Task: estimate the RPBE result for the (10-10) surface of Ba3ZrTi2O9 (P63/mmc).
Answer: adsorption energy of H by RPBE -0.04 eV, adsorption energy of CH3 by RPBE 1.30 eV and adsorption energy of H less that of CH3 by RPBE -1.34 eV

Task: estimate the HSE06 result for BaAs2S4 (P21/c).
Answer: calculated band gap 2.43 eV

Q: What does r²SCAN+rVV10 give for HgAu2GeTe2Se2 (C2)?
A: The bulk modulus is 35 GPa.

Q: What does HSEsol give for Mg8Zn7GeSi16As32 (I-4)?
A: The net moment is 0.00 μB per atom.

Task: estimate the r2SCAN result for the (10-14) surface of Th2SbP (R-3m).
Answer: work function 3.13 eV

Task: estimate the r²SCAN+rVV10 result for the (311) surface of rock-salt PbSe.
Answer: surface energy 0.48 J/m²

Q: What does r²SCAN+U give for Sr2GaMoO6 (I4/m)?
A: The energy of formation is -2.65 eV per atom.

Task: estimate the r2SCAN result for a neutral Ca vacancy in Ca2Au6Ge3 (P-62m).
Answer: change of the net moment by a vacancy 0.00 μB